Simulation summary

SrHfO3 (P4mm) by PBE => ⟨ε∞⟩ 4.296, static refractive index n(0) averaged over directions 2.073, signed birefringence (nε − nω) -0.002
Co2NiAg2CuAl6 (Pmm2) by MACE-MPA-0 (machine-learned potential) (remark: without LO-TO splitting) => highest Γ-point phonon frequency 344 cm^-1
Zn2SeTe (P3m1), +4.5% shear strain between [1-100] and [0001] by PBEsol => mean distance to the closest neighbouring atom 2.489 Å, shortest center-to-vertex distance in the Zn coordination polyhedron 2.443 Å, maximum first-shell bond length around zinc 2.632 Å
ordered Mg0.5Cd0.5Al2O4 (F-43m) by PBE => formation energy -2.70 eV/atom